DFT results

At the r2SCAN+U level, olivine-type CaCoGeO4 shows a hole effective density of states (Nv) at 300 K of 8.4e+19 cm^-3, a valence-band separation E_v1 − E_v2 within the VBM spin channel of 0.00 eV and a depth of the opposite-spin valence-band top below the VBM of 0.21 eV.
At the DFT (r2SCAN) level, La8NiCu2 (C2/m) shows a lanthanum 5d density of states at the Fermi energy per eV per lanthanum atom of 0.84, a lanthanum 4f density of states at the Fermi energy per eV per lanthanum atom of 0.10, a nickel 3d density of states at the Fermi energy per eV per nickel atom of 0.40 and a copper 3d density of states at the Fermi energy per eV per copper atom of 0.089.
At the DFT (r2SCAN) level, Ca11Au4Sn9 (Cmmm) shows a worst-axis resistivity scaling figure of merit ρ_0 × λ of 74.0 ×10⁻¹⁶ Ω m².
According to DFT (r2SCAN), CuAg14Zn (Amm2) has a mean Bader charge on copper atoms of 0.08 e, a mean Bader charge on silver atoms of -0.03 e and a mean Bader charge on zinc atoms of 0.31 e.
According to DFT (r2SCAN), FeNiPt2 (P4/mmm) has an absolute local spin moment on Fe including SOC of 3.28 Bohr magnetons, an absolute local spin moment on Ni including SOC of 0.92 Bohr magnetons, an absolute local spin moment on Pt including SOC of 0.38 Bohr magnetons and a total spin moment (SOC included) of 4.77 μB per formula unit.
According to r2SCAN+rVV10, MnP2S6 (C2) has an enthalpy of formation of -0.42 eV atom⁻¹.
At the DFT (r2SCAN) level, La2Ni4CuAs3 (P-4m2) shows a plasma frequency of 3.16 eV, a Fermi velocity v_F (rms) of 3.70 ×10⁵ m/s, a ρ_0λ product of 19.4 ×10⁻¹⁶ Ω m², a minimum plasma frequency of 1.77 eV, a Drude plasma energy (maximum over directions) of 3.66 eV and a ρλ along the most favorable axis of 14.5 ×10⁻¹⁶ Ω m².
According to r2SCAN+rVV10, BaSc2Sb2 (I4/mmm) has a L* (CIELAB colour) of 68, a color coordinate a* of -3, a b* coordinate in CIELAB colour space of 7 and a CIE 1976 a,b chroma of 7.
According to DFT (r2SCAN), V4Mo3Ru (Pmmm) has a worst-axis resistivity scaling figure of merit ρ_0 × λ of 11.9 ×10⁻¹⁶ Ω m².
According to DFT (r2SCAN), Sc4Ga2Al5 (P2/m) has an elastic stiffness constant C46 of 6.4 GPa.
According to DFT (r2SCAN), BaBiTeO6 (P312) has a barium 5d density of states at the Fermi energy per eV per barium atom of 0.026, a bismuth 6s density of states at the Fermi energy per eV per bismuth atom of 0.47, a bismuth 6p density of states at the Fermi energy per eV per bismuth atom of 0.002, a tellurium 5s density of states at the Fermi energy per eV per tellurium atom of 0.008, a tellurium 5p density of states at the Fermi energy per eV per tellurium atom of 0.00 and an oxygen 2p density of states at the Fermi energy per eV per oxygen atom of 0.21.
According to r2SCAN+rVV10, PbYb2S4 (Pnma) has an electric field gradient V_zz at Pb of -30.1 ×10²¹ V/m² and a quadrupole asymmetry parameter for lead of 0.06.